Calculated properties

GePd4Pt2Si2 in Amm2, No. 38 (under uniaxial strain of -1.6% in the [001] direction) was studied in PBE, where its longest Pt–X distance (X = first-shell neighbor) equals 3.266 angstrom and its mean transverse normal strain equals 0.620 %. Within PBEsol, AsPPt10Tl2 in Pmmm, No. 47 is found to have a longest Pt–X distance (X = first-shell neighbor) of 2.940 angstrom. Within PBEsol, MoNiPt in Imm2, No. 44 (under uniaxial strain of -2% in the [001] direction) is found to have a longest Pt–X distance (X = first-shell neighbor) of 2.695 angstrom and a mean transverse normal strain of 0.643 %. CoFeNiPt in Pmmm, No. 47 was studied in PBEsol, where its longest Pt–X distance (X = first-shell neighbor) equals 2.586 angstrom. Ga3Pt5 in Cmmm, No. 65 (5 GPa) was studied in PBE, where its longest Pt–X distance (X = first-shell neighbor) equals 3.120 angstrom and its volume change equals -2.464 %. WPtS2Se2 in C2/m (at 3 GPa) was studied in r²SCAN+rVV10, where its longest Pt–X distance (X = first-shell neighbor) equals 2.539 angstrom and its volume change equals -6.425 %. Within PBEsol, Pt2GeSi in Pm (at 4 GPa) is found to have a longest Pt–X distance (X = first-shell neighbor) of 3.033 angstrom and a volume change of -2.096 %. GeNiPtSi in Pmc21, No. 26 (under uniaxial strain of +2% in the [001] direction) was studied in PBEsol, where its longest Pt–X distance (X = first-shell neighbor) equals 2.906 angstrom and its mean transverse normal strain equals -0.690 %. Fe4Ni3Pt in Cmmm, No. 65 (under uniaxial strain of -1% in the [010] direction) was studied in PBE, where its longest Pt–X distance (X = first-shell neighbor) equals 2.591 angstrom and its mean transverse normal strain equals 0.338 %. Pt2Pd2GeSi3 in Pm (-1% biaxial strain in the (001) plane) was studied in PBEsol, where its longest Pt–X distance (X = first-shell neighbor) equals 2.949 angstrom and its strain along the (001) plane normal equals 1.042 %. Within PBE+D3(BJ), HfPtS4 in P2/m, No. 10 (under uniaxial strain of -1% in the [100] direction) is found to have a longest Pt–X distance (X = first-shell neighbor) of 2.439 angstrom and a mean transverse normal strain of 0.124 %. Within PBEsol, FeNi2Pt in Pmma, No. 51 is found to have a longest Pt–X distance (X = first-shell neighbor) of 2.618 angstrom.